transition-state theory on HSE06-D3(BJ)//r²SCAN+rVV10 run on hydroxylated α-Al2O3(0001), with 15.3 bridging OH per nm², reaction O-Al(iBu)2* + H2O → O-Al(iBu)(OH)* + isobutane (co-reactant's ligand exchange; following O-H* + Al(iBu)3 → O-Al(iBu)2* + isobutane; the grafted Al is bonded to one O and one OH of the surface), 1.37 nm² cell (remark: r2SCAN+rVV10 missed its lab check on barriers) finished: common logarithm of the reaction rate in s⁻¹ per open site under 1 Torr of reactant gas at 100 °C = -1.2, common logarithm of the reaction rate in s⁻¹ per open site under 1 Torr of reactant gas at 200 °C = -0.5, common logarithm of the reaction rate in s⁻¹ per open site under 1 Torr of reactant gas at 300 °C = -0.1, common logarithm of the reaction rate in s⁻¹ per open site under 1 Torr of reactant gas at 400 °C = 0.2, log10 of the first-order rate constant in s⁻¹ for barrier crossing from the adsorbed state at 100 °C = 0.8, log10 of the first-order rate constant in s⁻¹ for barrier crossing from the adsorbed state at 200 °C = 3.2
DFT-PBEsol run on bare Ir(111), band of the skeletal bend at Si bonded to three F and Ir (the lower in wavenumber of 2 such; 2 modes per cell) at the reacting site before the step F* + SiF3* → SiF4 (earlier: SiF4 dissociates at its bond to F), 1.0 nm² cell (remark: such values missed their lab check in r2SCAN+rVV10) finished: harmonic vibrational frequency (intensity-weighted average) = 299 1/cm
DFT-HSE06 run on C-on-Si substitution near the interface of a nitrided SiO2 layer on 4H-SiC(11-20), 0.9 Å into the 4H-SiC from interface 1, at a site bonded to 1 C + 2 N + 1 O (remark: one site in one model; this method missed its lab check) finished: C-13 Fermi-contact coupling constant of the atom with the highest spin density, charge state -1 = 307.8 MHz
RPBE//r²SCAN+rVV10 run on (2×1) phase of Br-covered Si(001), neutral In atom on Si's site, 2.36 nm² supercell (remark: r2SCAN+rVV10 missed its lab check) finished: segregation energy from the ninth to the top atomic layer, negative if favourable = -0.79 eV, segregation energy from layer 9 to layer 2, negative if favorable = -0.22 eV, energy of the atom in the third layer between the dimer rows relative to the ninth layer = -0.34 eV, layer-9-to-layer-3 segregation energy, beneath-dimer-row position, negative values favour segregation = 0.03 eV, segregation energy to the 4th atomic layer from the 9th, between the dimer rows (negative = energetically favored) = -0.29 eV, ΔE_seg (L9 → L4, sub-dimer-row site), <0 favourable = 0.12 eV
r²SCAN on r²SCAN+rVV10 geometries run on antipolar Pbca HfO2 (010) slab in vacuum (6 cation layers), 2 O removed from each face of the 50 Å² slab cell with 2 F added for each one, indexed using cell edges of 10.0, 5.2 and 5.0 Å (remark: not checked against measurements; the bare film is only metastable) finished: substitution energy per O replaced with 2 F, relative to the clean slab, with HF as reactant and H2O as by-product (negative if exothermic) = -3.142 eV
rev-vdW-DF2 run on I-covered (3.3 atoms/nm²), Al/Co-terminated CoAl(110) surface with one N adatom added, supercell area of 0.91 nm² (remark: this method missed its lab check on clean surfaces) finished: ΔEf [NH3(g)/H2(g) reference] = 0.19 eV, change in adsorption energy relative to the clean surface (positive = weaker binding) = 0.14 eV
G0W0@ωB97X-D3(BJ)//ωB97X-D3(BJ) run on gaseous SiH2(SH), name: dihydrido(sulfanyl)silicon (remark: not checked against measurements) finished: ionisation energy of occupied level 7, counted from the highest, degenerate levels grouped = 13.0 eV, ionisation energy of occupied level 8, counted from the highest, degenerate levels grouped = 14.6 eV, ionisation energy of occupied level 9, counted from the highest, degenerate levels grouped = 17.2 eV, ionisation energy of occupied level 10, counted from the highest, degenerate levels grouped = 17.7 eV, ionisation energy of occupied level 11, counted from the highest, degenerate levels grouped = 23.1 eV
HSE06 on r²SCAN geometries run on a-In–Ga–Zn–O with cation ratio In:Ga:Zn = 1:1:4, Zn atom (bonded to 4 O; 3.73 Å from the defect) at an O vacancy holding one H (charge -1; as H on metal; the missing O was bonded to 1 In, 1 Ga and 2 Zn; nearest metals Ga at 1.9 Å, Zn at 2.1 Å, In at 2.4 Å, Zn at 2.6 Å and In at 3.3 Å) (remark: such values missed their lab check; a learned potential made the glass; it may ionize in a larger cell; metals trap two of the electrons, and in HSE06 such forms are almost never as stable as charge +1) finished: ⁶⁷Zn quadrupole coupling C_Q (eQV_zz/h) = 24.8 MHz
HISS run on V_Si–4H near the a-SiO2/a-InGaZnO4 interface, a-SiO2 side of interface 1, d = 1.8 Å (remark: one site in one model; includes a wider rearrangement of the stack; not checked against measurements) finished: passivation reaction energy referenced to H2 molecules, with the Fermi level at mid-gap of amorphous InGaZnO4 (negative = exothermic) = -8.94 eV
r²SCAN+rVV10 run on GaMe3 adsorbed on diamond(111), with one H on each top C atom, adsorbed without dissociation, 1.14/nm² finished: q_ads (Bader, net) = -0.03 e, adsorption-induced vacuum level shift = 0.05 eV
PBEsol on HSE06 geometries run on wurtzite AlN in P63mc, Be on Al's site next to Ti on Al's site, charge -1, spin 1/2, about Cs symmetry, nucleus: Al with 4 N at 1.85 to 1.90 Å, 3.22 Å from the atom with the most spin, mean of 2 alike (remark: the isotropic part lacks core polarization) finished: ²⁷Al isotropic hyperfine coupling constant = 10.5 MHz, ²⁷Al dipolar hyperfine coupling b (A∥ = a_iso + 2b) = 0.92 MHz
HSE06 + transition-state theory with a kT/h prefactor run on O vacancy near the interface of HfO2/SiO2 on the Si(110) substrate, 0.5 Å into the amorphous SiO2 from interface 1, the upper (110) face of Si against SiO2, total charge +1, reaction: among the atoms of Si-H-Si, a step that breaks Si-H and forms Si-Si and O-H (remark: one path at one site in one model; a more direct path may be much lower; more than one step, with one saddle converged; not checked against measurements) finished: common logarithm of the forward rate coefficient in s⁻¹, with zero-point correction, at 125 °C = -5.5, common logarithm of the forward rate coefficient in s⁻¹, with zero-point correction, at 400 °C = 2.2
rev-vdW-DF2 run on α-cristobalite SiO2(101) surface with 4.9 NH2/nm², band of the C-C stretch of CH3 bonded to C (mixed with the N-C stretch of CH3 bonded to N; the higher in wavenumber of 2 such; 2 modes per cell) at the reacting site after the step N-H* + Hf(NEtMe)4 → N-Hf(NEtMe)3* + HNEtMe, 1.6 nm² surface cell (remark: not checked against measurements; one of several forms of this termination; the product may have lower forms) finished: integrated IR absorption intensity per cell, polarised along the surface normal = 25 km/mol
optB88-vdW//rev-vdW-DF2 run on WOCl4* dissociation to WOCl3* + Cl* over Cl-precovered (6.4 nm⁻²), Si-terminated tetragonal WSi2(112), supercell area of 1.24 nm² (remark: the same calculation in rev-vdW-DF2 missed its lab check on clean surfaces' barriers; the layer has a lower arrangement that the search missed; the surface itself rearranges; may include a further rebuilding of the surface; any barrier to entering the layer is left out; only an estimate, as no saddle converged) finished: apparent activation barrier, referenced to the gas-phase reactant = 0.01 eV
DFT-r2SCAN run on C diffusion along the (10-13)[1-210] symmetric tilt grain boundary in hcp Ru (remark: this method missed its lab check) finished: diffusion barrier of interstitial C along [1-210] = 1.60 eV, diffusion barrier of interstitial C along [30-3-2] = 2.55 eV
r²SCAN+rVV10 run on polar orthorhombic HfO2 with Sn substituting for 6.25% of the cations, (111) layer, 0% biaxial strain, one quasi-random Hf30Sn2O64 structure, lowest polarization-inversion path found with no constraint on the path, 32 formula units (remark: not checked against measurements) finished: activation barrier for ferroelectric switching = 55.3 meV per formula unit
DFT-r2SCAN run on Si dangling bond with three O back-bonds plus an added F atom near the interface between SiO2 and Si(110), model 2, a-SiO2 side of interface 1, d = 3.5 Å (remark: one site in one model; the site was built around H, so may be tight; a lower structure may be missing; not checked against measurements) finished: F dissociation energy to an interstitial site 2.4 Å into a-SiO2, EF at the Si VBM (positive if bound) = 3.74 eV, fluorine binding energy relative to the interstitial 2.4 Å inside amorphous SiO2, with the Fermi level at the middle of the Si band gap (positive if bound) = 3.74 eV, binding energy of F relative to an interstitial F 2.4 Å into the amorphous SiO2, EF at the conduction-band minimum of Si (positive = bound) = 3.37 eV
r²SCAN+rVV10 run on clean monoclinic ZrO2(-111) surface, C atom (in C4H9O; bonded to O and 3 C) of reacted tBuOH (split into C4H9O (on Zr) and H (on O)), adsorbed at an areal density of 0.75/nm² (remark: other products may be lower) finished: carbon–oxygen bond length = 1.43 Å, lower end of the C–C bond-length range = 1.52 Å, longest C–C bond length = 1.53 Å, vertical distance above the highest heavy atom of the adsorbate-free surface = 2.2 Å
PW6B95-D3(BJ)//ωB97X-D3(BJ) run on prereactive complex in the gas-phase abstraction reaction of O atoms with Ga(CH3)3 forming Ga(CH2)(CH3)2 and OH, triplet electronic state (remark: not checked against measurements) finished: H(298 K) − ΣH(free reactants, 298 K) = -116.5 kJ mol⁻¹
transition-state theory on HSE06-D3(BJ)//r²SCAN+rVV10 run on otherwise clean (110)-oriented InSb surface, reaction AsH3(g) + CH3* → AsH2* + CH4(g) (exchange with a surface group; the molecule's H atom bonds to the surface group's C atom, and the rest of the molecule stays on the surface) at a surface In atom, co-adsorbed H on an adjacent Sb, slab supercell with 1.80 nm² surface area per side (remark: not checked against measurements) finished: common logarithm of the barrier-crossing frequency per free site, in s⁻¹, from the gas at 1 Torr and 300 °C = -0.9, common logarithm of the barrier-crossing frequency per free site, in s⁻¹, from the gas at 1 Torr and 400 °C = -0.5, common logarithm of the barrier-crossing frequency per free site, in s⁻¹, from the gas at 1 Torr and 500 °C = -0.2, log₁₀ of the first-order rate constant for reaction from the adsorbed state, in s⁻¹, at 300 °C = 3.0, log₁₀ of the first-order rate constant for reaction from the adsorbed state, in s⁻¹, at 400 °C = 4.2, log₁₀ of the first-order rate constant for reaction from the adsorbed state, in s⁻¹, at 500 °C = 5.1
HSE06 ΔSCF on r²SCAN geometries run on zinc-blende GaP, scandium-on-gallium substitution (ScGa), charge 0, atom: P with 3 Ga at 2.35 Å and 1 Sc at 2.51 Å, 2.5 Å from the defect (remark: such values missed their lab check, which had only other elements; one k-point can split like atoms by about 0.3 eV) finished: P 2p BE shift vs. pristine crystal = -0.40 eV
optB88-vdW//rev-vdW-DF2 run on H transfer to the surface, SiHOC(CF3)(CHC(CF3)(O))* → SiOC(CF3)(CHC(CF3)(O))* + H*, on Rh(100) (remark: not checked against measurements) finished: reaction energy E_rxn, non-interacting separate adsorbates = -0.32 eV
DFT-r2SCAN run on wurtzite AlN with Si on 6.25% of the cation sites and compensating vacancies on 2.08% of the cation sites, (0001) film at -2% biaxial strain, one quasi-random Al44Si3N48 cell, uniform polarization reversal through the layered hexagonal structure (remark: not checked against measurements) finished: activation barrier for ferroelectric switching = 558.8 meV per formula unit, reaction energy of polarization switching, E_final − E_initial, without dopant rearrangement = -0.3 meV per formula unit, spontaneous polarisation along c, taken as half the switched charge = 146.0 μC/cm2
LAK on r²SCAN geometries run on amorphous gallium zinc oxide with an atomic Ga:Zn ratio of 2:1, O atom (bonded to 2 Ga and 2 Zn; 2.74 Å from the defect) at interstitial H (charge +1; as a hydroxyl; nearest metals Ga at 2.5 Å, Ga at 2.6 Å, Ga at 2.7 Å, Zn at 2.9 Å and Ga at 2.9 Å) (remark: such values missed their lab check; a learned potential made the glass; includes a lasting rearrangement of the glass) finished: C_Q (e²qQ/h) of ¹⁷O = -4.27 MHz